Simulation summary

Calculations on Pt₇Ge (Fm3̄m) with GFN1-xTB (tight binding) yield a lowest ω_opt(Γ) (< 0 if imaginary) of 34.58 cm^-1.
With r2SCAN+D3(BJ), we obtain for C16H30Si2 (P-1) (at 1 GPa) (remark: doubtful) an average electron effective mass of 5.04 m_e.